Crystal  Case  Method  Wiberg index of the scissile B–O bond to the leaving group  Intrinsic atomic orbital (IAO) charge on the B center [e]  Partial charge on the leaving oxygen from intrinsic atomic orbital analysis [e]
intermediate in the aqueous cleavage of the B-O bond of BF2-OSi(OH)3 (a cluster model of borosilicate glass) by H3PO4  3 further explicit waters, etchant at 1 mol/L, associative path; at this point: adduct  ωB97M-V/SMD//B3LYP-D4  0.81  1.00  -0.92
second intermediate in the aqueous cleavage of the B-O bond of BF2-OSi(OH)3 (a cluster model of borosilicate glass) by HO2⁻ (keeping its O-O bond)  3 further explicit waters, etchant at 1 mol/L, associative path; at this point: adduct  ωB97M-V/SMD//B3LYP-D4  0.63  1.03  -0.77